First-principles data

At the r2SCAN level, orthorhombic Ca₂PtO₄ in Pbam shows a one-dimensional rms displacement of Ca atoms at 298 K of 0.077 Å, a one-dimensional rms displacement of Pt atoms at 298 K of 0.054 Å and a one-dimensional rms displacement of O atoms at 298 K of 0.075 Å.

At the r2SCAN level, orthorhombic ZnGaON in Pmc2₁ (calculated at 300 K) shows a median heat-carrier MFP of 270 nm, a median group velocity vg of the heat carriers of 3.3 km/s and a median τph (heat carriers) of 67 ps.

According to HSE06 with spin–orbit coupling, holes in tetragonal MgMoO₄ in I4₁/amd has a thermopower at 900 K for a doping level of 1e+18 cm⁻³ of 897 μV/K, a thermopower at 900 K for a doping level of 1e+19 cm⁻³ of 699 μV/K, a thermopower at 900 K for a doping level of 1e+20 cm⁻³ of 500 μV/K and a thermopower at 900 K for a doping level of 1e+21 cm⁻³ of 302 μV/K.

According to r2SCAN, orthorhombic BaZn₂Ti₂O₇ in Imm2 has a highest LO frequency of the IR-active modes of 814 cm⁻¹.

According to r2SCAN+rVV10, tetragonal C₁₆H₂₄AgKN₄O₁₂ in I4/m has a potassium phonon band centre of 81 cm⁻¹, a silver phonon band centre of 212 cm⁻¹, a carbon phonon band centre of 887 cm⁻¹, an oxygen phonon band centre of 428 cm⁻¹, a nitrogen phonon band centre of 762 cm⁻¹ and a hydrogen phonon band centre of 1660 cm⁻¹.

At the r2SCAN level, monoclinic SiPN₃ in Cc shows a wavenumber of the most intense infrared band of 1331 cm⁻¹, an integrated IR intensity (strongest peak) of 1128 km/mol, a total IR intensity of 7236 km/mol and a highest LO frequency of the IR-active modes of 1487 cm⁻¹.

According to r2SCAN+U+rVV10, trigonal MnBr₂ in P3̄m1 (calculated at 300 K) has a median heat-carrier MFP of 13 nm, a median group velocity vg of the heat carriers of 1.9 km/s and a median τph (heat carriers) of 5.6 ps.

According to r2SCAN+rVV10, monoclinic SnSiS₃ in P2₁/c (remark: without LO-TO splitting) has a maximum zone-center phonon frequency (no LO-TO splitting) of 587 cm⁻¹.